Simulation summary

transition state for acid hydrolysis of the Al-Sb bond of AlCl2(H2O)-SbH2 (an AlSb cluster model) by H3O⁺ in water, 3 further explicit waters, etchant at 1 mol/L, hydrolysis; at this point: Al-Sb breaks and H transfer by B3LYP-D4/C-PCM → Al–Sb(leaving group) distance 2.778 angstrom, imaginary frequency magnitude 1146 cm^-1